First-principles data

Si(111), with one H on each top Si atom, then modified (added HCl: 2.6 per nm²), recoil ejection of Cl from the surface, kick along the outward normal to the Cl atom, which has 1 Cl-Si bond to the surface and is outermost, 1.15 nm² cell at 0 K, one trajectory after a recoil of 3.997 eV, the departing fragment being the kicked atoms with any ligands that hung on them, less any that have broken away
functional: r2SCAN molecular dynamics
m_sph of the departing fragment at t = 281.07 fs: 0.10 Bohr magnetons

initially bare monoclinic HfO2(-111), then modified (added HF: 0.8 per nm²), recoil ejection of HfF from the surface, kick along the outward normal to the group HfF as a whole with ligands that it shared with its neighbours, which has 6 Hf-O and 1 F-Hf bonds to the surface and whose Hf lies 1.71 Å below the highest atom, 1.31 nm² cell at 0 K, one trajectory after a recoil of 16.88 eV, the departing fragment being the kicked atoms with any ligands that hung on them, less any that have broken away
functional: r2SCAN molecular dynamics
remark: may be off, as the trajectory didn't conserve energy well
m_sph of the departing fragment at t = 162.01 fs: 0.00 Bohr magnetons
m_sph of the departing fragment at t = 229.96 fs: 0.00 Bohr magnetons
m_sph of the departing fragment at t = 333.13 fs: 0.00 Bohr magnetons

fluorinated rutile GeO2(110), with 5.6 terminal F and 5.6 bridging F per nm², recoil ejection of GeF from the surface, kick along the outward normal to the group GeF as a whole with ligands that it shared with its neighbours, which has 4 Ge-O, 1 Ge-F and 1 F-Ge bonds to the surface and whose Ge lies 1.96 Å below the highest atom, 1.07 nm² cell at 0 K, one trajectory after a recoil of 18.0 eV, the departing fragment being the kicked atoms with any ligands that hung on them, less any that have broken away
functional: r2SCAN molecular dynamics
m_sph of the departing fragment at t = 8.77 fs: 0.00 Bohr magnetons
m_sph of the departing fragment at t = 18.69 fs: 0.00 Bohr magnetons
m_sph of the departing fragment at t = 30.06 fs: 0.00 Bohr magnetons
m_sph of the departing fragment at t = 42.26 fs: 0.00 Bohr magnetons
m_sph of the departing fragment at t = 57.77 fs: 0.02 Bohr magnetons
m_sph of the departing fragment at t = 79.45 fs: 0.02 Bohr magnetons

initially clean Mo(110) with 1.2 H atoms added per nm², recoil ejection of MoH from the surface, collective kick of the MoH unit (shared ligands in) along the surface normal, outward, 10 Mo–Mo and 2 H–Mo bonds to the surface, Mo at −1.11 Å relative to the highest atom, 0.84 nm² cell, 0 K, one 7.852 eV trajectory, departing species = kicked atoms with ligands that went along, minus any shed
functional: r2SCAN molecular dynamics
m_sph of the departing fragment at t = 143.29 fs: 4.46 Bohr magnetons
m_sph of the departing fragment at t = 186.95 fs: 4.53 Bohr magnetons
m_sph of the departing fragment at t = 236.82 fs: 4.55 Bohr magnetons

initially clean Al(100) with 9.4 F atoms added per nm², recoil ejection of AlF from the surface, outward normal recoil of the entire AlF group, E = 10.63 eV (4 Al-F bonds to the substrate, Al depth 2.09 Å from the topmost atom), 1.27 nm² lateral cell, 0 K, 1 trajectory, ejected fragment = kicked atoms + ligands carried along − any that split off
functional: r2SCAN molecular dynamics
remark: may be off, as the trajectory didn't conserve energy well
m_sph of the departing fragment at t = 8.11 fs: 0.00 Bohr magnetons
m_sph of the departing fragment at t = 16.87 fs: 0.00 Bohr magnetons
m_sph of the departing fragment at t = 27.41 fs: 0.32 Bohr magnetons
m_sph of the departing fragment at t = 40.27 fs: 0.32 Bohr magnetons
m_sph of the departing fragment at t = 56.7 fs: 0.31 Bohr magnetons
m_sph of the departing fragment at t = 73.41 fs: 0.32 Bohr magnetons